Calculated properties

DFT (r2SCAN) predicts that a regular Si-Si bond with added F near the interface of nitrided SiO2 on Si(001) (at a depth of 1.2 Å in the Si from interface 1) (remark: one site in one model; the same calculation in HSE06 missed its lab check) has a thermodynamic charge-state transition energy (+1/-1) from the top of the silicon valence band of 0.60 eV.